| Crystal | Case | Functional | Remark | Result |
|---|---|---|---|---|
| amorphous phase of InGaZnO4 (270 K/ps quench) | O atom (bonded to 1 In, 2 Ga and 1 Zn; 2.65 Å from the defect) at an O vacancy (charge 0; the missing O was bonded to 2 In and 2 Zn; nearest metals Zn at 1.5 Å, Zn at 1.9 Å, In at 1.9 Å, In at 2.4 Å and Ga at 3.5 Å) | DFT (r2SCAN) | such values missed their lab check; a learned potential made the glass | NQCC C_Q for ¹⁷O 2.28 MHz; asymmetry parameter of the nuclear quadrupole interaction 0.70 |
| a-SiO2 with an OH site density of 4.1 sites/nm² | reaction Ru(C6H6)(chd) → Ru(C6H6)* + chd (with further changes of bonds; Ru(C6H6)(chd) = (benzene)(1,3-cyclohexadiene)ruthenium), 1.45 nm² cell | HSE06-D3(BJ)//r2SCAN+rVV10 | not checked against measurements; one patch of a glass that a learned potential made; other bonds change too; the slab has a lower form | overall reaction energy, separated reactants to separated products 1.46 eV |
| Ru(10-11) with one Ru atom 4.4 Å below the surface replaced by B | - | BEEF-vdW on rescaled rev-vdW-DF2 geometries | the same calculation in rev-vdW-DF2 missed its lab check on pure metals | E_form(B_Ru) with respect to BH3(g) − 3/2 H2(g) and solid Ru 1.03 eV |